Crystal & Space group & Case & Theory & Remark & Result \\
\hline
LaPdPb & #189 & r2SCAN-optimized geometry & PBEsol + Boltzmann transport with a constant relaxation time & the same calculation in r2SCAN missed its lab check on Hall coefficients for a constant mean free path; so anisotropic that a polycrystal's value can lie far from the mean & ordinary low-field Hall coefficient R$_{H}$ for B ∥ a at 295 K (negative for electrons) 5.37 ×10⁻¹⁰ m³/C; low-field ordinary R$_{H}$ (295 K, H ∥ c) -17.1 ×10⁻¹⁰ m³/C; direction-averaged ordinary low-field Hall coefficient R$_{H}$ at 295 K (negative for electrons) -2.13 ×10⁻¹⁰ m³/C \\
NH3 adsorbed on Ru(0001) precovered with 2.9 tmm per nm² & - & 1.02 nm² cell, tmm: trimethylenemethane & rev-vdW-DF2 & - & net Bader charge of the adsorbate 0.12 e; change in work function due to adsorption -0.32 eV; upper end of the adsorbate's harmonic vibrational spectrum 3444 cm-1 \\
an extra Al atom in organosilicate glass (SiCOH) with one methyl group to three Si & - & charge 0, mean over cells & HSE06 on r²SCAN geometries & not checked against measurements; the glass is a bond-switching model; a lower path may be missing & barrier to diffuse 10 Å from its lowest-energy site 2.34 eV \\
atomic P adsorbed on Rh(211) & - & - & RPBE//rev-vdW-DF2 & the same calculation in rev-vdW-DF2 missed its lab check & formation energy relative to PH$_{3}$(g) and H$_{2}$(g) -2.42 eV \\
F⁻-induced Sn–O bond scission in the SnO$_{2}$ model cluster Sn(OH)$_{3}$-OSn(OH)$_{3}$ in water & - & 6 additional explicit water molecules, 1 M etchant, pathway in which the metal first binds the incoming group & LC-ωPBE-D3(BJ)/SMD//B3LYP-D4 & this method missed its lab check; includes the metal's uptake of water; the metal may hold too few waters; forms with a further bridge, which can be much lower, were left out & ΔG$_{RC}$ relative to isolated reactants (T = 25 °C) -112.5 kJ/mol; ΔG at 25 °C from the separated reactants to the first transition state (Sn–F bond formation with hydrogen transfer) -69.3 kJ/mol; free-energy difference at 25 °C (first intermediate, with the bond intact and a non-water entering group attached to the metal, minus separated reactants) -134.4 kJ/mol; ΔG of TS2 vs. separated reactants (H transfer, 25 °C) -64.3 kJ/mol; free energy of intermediate 2, with the bond unbroken and a new non-aqua ligand on the metal centre, relative to the isolated reactants at 25 °C -69.0 kJ/mol; relative Gibbs energy of the post-reaction complex (25 °C, separated reactants as zero) -95.1 kJ/mol \\
atomic N adsorbed on clean W(110) & - & θ = 0.88 nm⁻² & r²SCAN+rVV10 & this method missed its lab check & adsorption energy, defined as E(adsorbate/surface) − E(surface) − E(free adsorbate) -6.96 eV; ΔE$_{ads}$ relative to ½ N$_{2}$(g) -2.17 eV \\
β-trisilicon tetranitride & - & O-P pair (O$_{\mathrm{i}}$–P$_{\mathrm{Si}}$), charge 0, spin 1/2, about Cs symmetry, nucleus: Si with 4 N at 1.73 to 1.75 Å, 3.34 Å from the atom with the most spin, mean of 2 alike & PBEsol on HSE06 geometries & the isotropic part lacks core polarization & A$_{iso}$(²⁹Si) 2.98 MHz; anisotropic ²⁹Si hyperfine constant b (A∥ = a + 2b) -0.48 MHz \\
Ruddlesden-Popper phase Sr$_{2}$ZrO$_{4}$ & - & P42/ncm phase under +2% (001) epitaxial strain, Ruddlesden-Popper aristotype axes chosen so that a ≤ b & PBEsol on r²SCAN+rVV10 geometries & not checked against measurements & average BEC of Sr along a 2.35 e; avg. Sr Born effective charge (BEC, bb component) 2.35 e; average Born effective charge of Sr along the c axis 2.62 e; average BEC of Zr along a 5.76 e; avg. Zr Born effective charge (BEC, bb component) 5.76 e; average Born effective charge of Zr along the c axis 5.00 e \\
second transition state of Ge-Si bond rupture in the wet etching of SiGe by aqueous HF$_{2}$⁻ (cluster model Ge(SiH$_{3}$)(OH)$_{2}$-SiH$_{3}$) & - & 4 further explicit waters, etchant at 1 mol/L, direct path with no adduct; at this point: 2 H transfers & ωB97M-V/SMD//B3LYP-D4 & - & IAO-derived charge of the germanium center 1.33 e; IAO charge q(Si) of the leaving atom -0.09 e \\
underdense amorphous InGaZnO$_{4}$ of density 5.24 g/cm³ & - & O atom (bonded to 1 In, 1 Ga and 1 Zn; 2.91 Å from the defect) at interstitial H (charge -1; as H on metal; nearest metals Ga at 1.6 Å, Zn at 1.7 Å, In at 3.3 Å, Ga at 3.4 Å and In at 3.4 Å) & r2SCAN & not checked against measurements; a learned potential made the glass; usually not the lowest form at this charge; without the cell's charged background, about 0.2 eV higher per unit of positive charge; with the core hole its sign may differ & initial-state oxygen 1s core-electron binding energy minus its mean value in the film without defects 0.02 eV; change in the atom's initial-state O 1s binding energy on introducing the defect 0.09 eV \\
single Cu adatom at a B-type step on Cu(111) with Al in every other edge site & - & - & transition-state theory on PBEsol with r²SCAN+rVV10's prefactor & the same calculation in r2SCAN+rVV10 missed its lab check on barriers; the added element's arrangement is assumed & k$_{edge}$ per path for hopping along the step foot (T = 25 °C) 690000 s⁻¹; k$_{edge}$ per path for hopping along the step foot (T = 100 °C) 1.4e+07 s⁻¹; k$_{edge}$ per path for hopping along the step foot (T = 250 °C) 4.6e+08 s⁻¹; k$_{edge}$ per path for hopping along the step foot (T = 400 °C) 3.1e+09 s⁻¹ \\
aqueous conversion of [RuO(O2)(OH)2(H2O)] (trigonal bipyramidal, triplet, ligand bound by 1 O) to [RuO(O2)(OH)2(H2O)2] (octahedral, triplet, ligand bound by 1 O) & - & balanced by liquid water; ligand, in any protonation state: peroxide & ωB97M-V/SMD//B3LYP-D4 with 12 explicit outer waters and a learned potential's vibrations & not checked against measurements; unsure by about 10 kJ/mol; a ligand is largely a radical, so the oxidation state is only formal & ΔG° at 25 °C 67.0 kJ/mol \\
4H-SiC:Sb (P63mc, 1.56% of C sites, [Sb] = 7.6×10²⁰ cm⁻³) & - & periodically repeated neutral dopants, h site coordinated by 4 Si, r2SCAN lattice constants of the pristine host, site symmetry 3m, no SOC & LAK on r²SCAN geometries & the same calculation in HSE06 missed its lab check; another form is close in energy, and other methods may prefer it & calculated ΔE$_{g}$ (undoped host, same electron density, jellium background) -0.019 eV; optical effective mass m*$_{opt}$ of the dopant-free host with as many extra electrons and a uniform neutralizing background 0.432 m_e; unscreened plasma energy ħω_p of the undoped host at the same electron density in jellium 1.55 eV \\
polar o-phase of ZrO$_{2}$ (Pca2₁) & - & (111) film at -1% in-plane biaxial strain, single-domain switching, cross-plane oxygen motion through Pbcm & HSE06 on r²SCAN+rVV10 geometries & - & calculated bandgap energy (at the transition state) 5.56 eV \\
loss of one H atom from adsorbed C$_{2}$H$_{5}$ to the Ir(211) surface, leaving CH$_{3}$CH* and H* & - & - & RPBE//rev-vdW-DF2 & not checked against measurements & energy of reaction with all species adsorbed separately -0.53 eV \\
amorphous In-Ga-Zn oxide (In:Ga:Zn = 1:2:1) & - & In atom (bonded to 6 O; to 5 O without the defect; 2.58 Å from the defect) at interstitial H (charge +1; as a hydroxyl; nearest metals Zn at 2.4 Å, In at 2.6 Å, In at 2.6 Å, Ga at 2.9 Å and Ga at 3.0 Å) & LAK on r²SCAN geometries & such values missed their lab check, which had only other elements; a learned potential made the glass & quadrupole coupling constant C_Q of ¹¹⁵In -189 MHz \\
bare (100) face of TiN & - & reaction Ru(EtCp)(dmpd) → Ru(dmpd)* + EtCp* (Ru(EtCp)(dmpd) = (2,4-dimethylpentadienyl)(ethylcyclopentadienyl)ruthenium) at a full inhibitor layer of pyridine (bound by pyridine → C5H4N* + ½ H2; 4.5 per nm²), lateral cell area 1.78 nm², under 10 Pa of gas & transition-state theory on rev-vdW-DF2//r²SCAN+rVV10 & not checked against measurements; from a constrained structure, not a true saddle; with estimated vibrations & log10 of the rate constant from the adsorbed state in s⁻¹ at 250 °C -61.7 \\
H-covered Si(110) surface, apart from the reacting sites & - & reaction SiH3CH3(g) → SiH2CH3* + H* (dissociative adsorption; SiH2CH3 goes to the Ge atom and H to the Si atom) at two bonded surface atoms (bare Si and bare Ge), periodic surface cell, 1.25 nm² & HSE06-D3(BJ)//r²SCAN+rVV10 with a CCSD(T) cluster correction & not checked against measurements & reactant adsorption energy (negative if bound) -0.50 eV; reaction energy relative to the separated reactants -2.19 eV \\
reaction Ni(acac)2(g) + 4 SiH2I2(g) → NiSi2(s) + 2 CH3C(O)CHCCH2(g) + 2 SiI2(g) + H2(g) + 2 H2O(g) + 4 HI(g) & - & acac: acetylacetonate & r²SCAN+rVV10//rev-vdW-DF2 & this method missed its lab check, putting depositions too far uphill & electronic energy of reaction 8.37 eV; reaction free energy at 200 °C with each gas at 1 bar 3.61 eV; reaction free energy at 300 °C with each gas at 1 bar 2.70 eV; reaction free energy at 400 °C with each gas at 1 bar 1.79 eV \\
dicobalt hexacarbonyl tert-butylacetylene adsorbed on Si(111), with one CH3 on each top Si atom & - & molecular adsorption, coverage 0.87 nm⁻² & HSE06-D3//r²SCAN+rVV10 & not checked against measurements & adsorption energy, defined as E(adsorbate/surface) − E(surface) − E(free adsorbate) -0.73 eV \\
Ni(PF3)2 adsorbed on Ni/Si-terminated NiSi(111) & - & - & RPBE//rev-vdW-DF2 & the same calculation in rev-vdW-DF2 missed its lab check & formation energy (reference phases: Ni(s), HF(g), PH$_{3}$(g), H$_{2}$(g)) -3.54 eV \\
one Sn atom on free-standing monolayer 1T-PtSe2 with one Pt vacancy & - & - & rev-vdW-DF2 on r²SCAN+rVV10 geometries & not checked against measurements; may not be converged; the atom pulls one of the sheet's from its place; a trap on the path costs more to leave; from below, a trap on the path costs more to leave; assumes that the spin changes freely; leaving the opening costs more & out-of-plane diffusion barrier across the sheet from the top side, from the landing site 1.06 eV; crossing barrier from the lower face to the upper face, with the landed adatom as initial state 1.14 eV \\
gas-phase reaction Zn(NMe2)2 + H2S → Zn(NMe2)(SH) + HNMe2 & - & - & CCSD(T)//PBE0-D3(BJ) & not checked against measurements & ΔH$_{rxn}$ at 298 K -73.0 kJ/mol \\
perovskite BaTiO3 & - & (001) film at -1% biaxial strain, space group Cm & PBEsol & not checked against measurements; functionals give different space groups & lowest zone-center optical phonon frequency of the 20-atom cell without LO-TO splitting 100 cm-1; highest Γ-point optical phonon frequency (20-atom cell, without LO-TO splitting) 772 cm-1 \\